Calculated properties

bare Mo(110) surface, surface Mo atom (bonded to 10 Mo, and to O of the adsorbate; 0.1 Å above the adsorbate-free surface's top heavy atom; one of 2 alike) beside intact adsorbed SiPh(OMe)3, adsorbed at a surface density of 0.65 × 10¹⁴ per cm² | PBEsol ΔSCF on r2SCAN+rVV10 geometries (remark: its lab check passed, but had no case like this) | Mo 3d5/2 core-level binding energy (CLBE, Fermi-level reference, aligned to one measured peak): 227.82 eV | E$_B$(Mo 3d5/2) − E$_B$(substrate Mo 3d5/2): -0.07 eV
Ru(0001), with a quarter layer of O in hcp hollows (2×2), Mo atom (bonded to 4 N, and to O and Ru of the surface) of intact adsorbed Mo(NtBu)2(NMe2)2, coverage 0.57 per nm² | PBEsol ΔSCF on r2SCAN+rVV10 geometries (remark: its lab check passed, but had no case like this; its calibration, in a metal, may not carry over; less sure for a transition metal in a compound) | Mo 3d5/2 core-level binding energy (CLBE, Fermi-level reference, aligned to one measured peak): 229.20 eV
trimethylsilylated α-cristobalite SiO$_2$(101) (2.4 OSiMe3/nm², 2.4 OH/nm²), Mo atom (in a molecule with no bond to the surface; bonded to 4 N) of intact adsorbed Mo(NtBu)2(NMe2)2, adsorbed at a surface density of 0.61 × 10¹⁴ per cm² | HSE06 ΔSCF on r2SCAN+rVV10 geometries (remark: its lab check passed, but had no case like this; one of several forms of this termination; its calibration, in a metal, may not carry over; less sure for a transition metal in a compound) | binding energy E$_b$ of the molybdenum 3d5/2 level with respect to the vacuum level of the surface without adsorbates (calibrated to one measured line): 235.13 eV
a-Al$_2$O$_3$ between two Mo(110) contacts (6.2 extra O/nm²), Mo atom (bonded to 1 O at 2.08 Å, 1 H at 2.13 Å and 6 Mo at 2.58 to 3.20 Å; bonded to the added H; in the electrode's outer plane) at H on O's site (1.0 Å outside the electrode's outer plane) in a stack | LAK ΔSCF on r2SCAN geometries (remark: atoms' shifts narrowly missed their lab check; one small model of the interface; the stack has a lower, rebuilt form) | Mo 3d5/2 core-electron binding energy (CEBE) from the Fermi level, with one-line calibration to experiment: 228.14 eV | Mo 3d CLS vs. the average BE in the defect-free electrode interior: 0.02 eV
bare Pt(111), Mo atom (in Cl3MoO; bonded to O and 3 Cl, and to Pt of the surface) of the adsorbed product of the step MoOCl4 → MoOCl3* + Cl*, coverage 0.94 per nm² | RPBE ΔSCF on r2SCAN+rVV10 geometries (remark: its lab check passed, but had no case like this; the program warned about the relaxation's electronic state; its calibration, in a metal, may not carry over; the product may have lower forms; about the mean of a spin-split line; less sure for a transition metal in a compound) | Mo 3d5/2 core-level binding energy (CLBE, Fermi-level reference, aligned to one measured peak): 229.20 eV